Calculated properties

[DFT-r2SCAN] rhombohedral Fe6ZnInN2 (R-3m): 3d-projected electron count per Fe site in the occupied bands = 6.7, centroid of the occupied Fe 3d PDOS (EF = 0) = -2.89 eV, 3d-projected electron count per Zn site in the occupied bands = 10, centroid of the occupied Zn 3d PDOS (EF = 0) = -7.50 eV, 5s-projected electron count per In site in the occupied bands = 1.3, centroid of the occupied In 5s PDOS (EF = 0) = -7.50 eV
[DFT-r2SCAN] cubic TiTcRhSn (F-43m): 5s-projected electron count per Sn site in the occupied bands = 1.3, centroid of the occupied Sn 5s PDOS (EF = 0) = -9.23 eV, 5p-projected electron count per Sn site in the occupied bands = 2.8, centroid of the occupied Sn 5p PDOS (EF = 0) = -4.54 eV